- ordered HfSe₁.₅Te₀.₅ in P3m1, #156, arsenic substitutional on tellurium (site 1 of 2), 1 out of 8: HSE06+D3(BJ) (remark: doubtful: it includes the strain energy of another functional's geometry) substitution energy 1.18 eV
- Sr₂Pd₄InAs₃ in C222, #21, cobalt substitutional on palladium (site 1 of 3), 1 out of 12: DFT (r2SCAN) substitution energy 0.66 eV
- Li₂NbO₃ in C2/m, #12, antimony substitutional on niobium, 1 out of 6: optB88-vdW (remark: doubtful: it includes the strain energy of another functional's geometry) substitution energy 5.00 eV
- TiNbRu₂ in P4/mmm, #123, tantalum substitutional on niobium, 1 out of 8: MACE-MPA-0 (machine-learned potential) substitution energy -0.28 eV
- V₃Mo₃B₄ in C2, #5, chromium substitutional on vanadium (6-fold site), 1 out of 9: DFT (r2SCAN) substitution energy 1.24 eV
- ferroelectric LiNbO3 in R3c, Br substituting for O, 1 in 24: DFT-LDA (remark: doubtful: it includes the strain energy of another functional's geometry) substitution energy 4.80 eV
- N₅S₅Cl in C2/c, #15, selenium substitutional on chlorine, 1 out of 4: PBEsol+D3 (remark: doubtful: it includes the strain energy of another functional's geometry) substitution energy 2.48 eV
- CaIn₆Sn in P4/mmm, #123, cadmium substitutional on indium (site 1 of 2), 1 out of 24: DFT (PBEsol) substitution energy 0.16 eV
- Y3ScO6 in R-3, Zn substituting for Sc (site 1 of 2), 1 in 4: PET-OMat-S+D3(BJ) (machine-learned potential) substitution energy 6.44 eV
- Sr3ZnPtO6 in R-3c, Sb substituting for Pt, 1 in 4: MACE-MPA-0 (machine-learned potential) substitution energy -2.78 eV
- Ga4AlP2As3 in Imm2, Te substituting for As (site 2 of 3), 1 in 15: hybrid DFT (HSE06) (remark: doubtful: it includes the strain energy of another functional's geometry) substitution energy 1.57 eV
- Ag₄CdGe₂S₇ in Cc, #9, palladium substitutional on silver (site 4 of 4), 1 out of 8: hybrid DFT (HSE06) (remark: doubtful: it includes the strain energy of another functional's geometry) substitution energy 0.48 eV
- MoRuCoAl₉ in R3, #146, nickel substitutional on cobalt, 1 out of 4: DFT (PBEsol) substitution energy -0.40 eV
- MnFe5Co6 in C2/m, Ni substituting for Co (next to 6 Fe and 2 Mn), 1 in 12: hybrid DFT (HSE06) (remark: doubtful: it includes the strain energy of another functional's geometry) substitution energy 0.06 eV
- CuFeSb in R3̄m, #166, palladium substitutional on copper (6-fold site), 1 out of 8: PET-OMat-S (machine-learned potential) substitution energy -0.14 eV
- α-PbO2-type SnO₂, cadmium substitutional on tin, 1 out of 8: PET-OMat-S (machine-learned potential) substitution energy 5.19 eV